| Crystal | Space group | Functional | Result |
|---|---|---|---|
| cubic Mg3NiSr | Pm-3m | r²SCAN | bare Drude plasma energy 4.15 eV; lowest plasmon energy 10.55 eV; total solar absorptance of an opaque surface 43 %; visible transmittance T_vis at a film thickness of 10 nm 21 %; ⟨ε2^inter⟩ (800–2500 nm) 18 |
| tetragonal GaHfSe | P4/nmm | r²SCAN | bare Drude plasma energy 4.81 eV; unscreened plasma energy (minimum over polarisation directions) 1.35 eV; lowest plasmon energy 19.06 eV; total solar absorptance of an opaque surface 52 %; visible transmittance T_vis at a film thickness of 10 nm 40 %; width of the hyperbolic region 0.37 eV |
| tetragonal PdTi2W | P4/mmm | r²SCAN | bare Drude plasma energy 4.64 eV; unscreened plasma energy (minimum over polarisation directions) 3.53 eV; lowest plasmon energy 12.72 eV; −ε1/ε2 at 633 nm 0.11; total solar absorptance of an opaque surface 38 %; visible transmittance T_vis at a film thickness of 10 nm 15 % |
| HgIn2F2 | I4/mmm | r²SCAN | bare Drude plasma energy 2.25 eV; unscreened plasma energy (minimum over polarisation directions) 1.70 eV; lowest plasmon energy 0.71 eV; onset of interband transitions 1.73 eV; energy width of the transparent range above the plasmon 1.01 eV; total solar absorptance of an opaque surface 65 % |
| tetragonal CaP3Rh4 | P4/mmm | r²SCAN | bare Drude plasma energy 3.47 eV; lowest plasmon energy 20.35 eV; total solar absorptance of an opaque surface 46 %; visible transmittance T_vis at a film thickness of 10 nm 22 %; width of the hyperbolic region 0.00 eV; ⟨ε2^inter⟩ (800–2500 nm) 30 |
| tetragonal MnPt2Ta | P4/mmm | r²SCAN | bare Drude plasma energy 4.23 eV; unscreened plasma energy (minimum over polarisation directions) 4.01 eV; lowest plasmon energy 14.10 eV; total solar absorptance of an opaque surface 43 %; visible transmittance T_vis at a film thickness of 10 nm 14 %; width of the hyperbolic region 0.00 eV |
| L12 Mn3Rh | - | r²SCAN | bare Drude plasma energy 3.86 eV; lowest plasmon energy 11.19 eV; total solar absorptance of an opaque surface 41 %; visible transmittance T_vis at a film thickness of 10 nm 16 %; ⟨ε2^inter⟩ (800–2500 nm) 28 |
| monoclinic Sn2Zn4Zr3 | C2/m | r²SCAN | bare Drude plasma energy 2.41 eV; unscreened plasma energy (minimum over polarisation directions) 1.79 eV; lowest plasmon energy 15.50 eV; total solar absorptance of an opaque surface 48 %; visible transmittance T_vis at a film thickness of 10 nm 26 %; width of the hyperbolic region 0.00 eV |